According to HSE06 hybrid DFT, Ga2Ru2Sc(100) surface in No. 127 (7.0 Å slab) has an electron work function of 4.4 eV.
According to HSE06 hybrid DFT, the (101) surface of TaMn5Al4 in P4/mmm (11.7 Å film) (remark: doubtful) has an electron work function of 3.8 eV.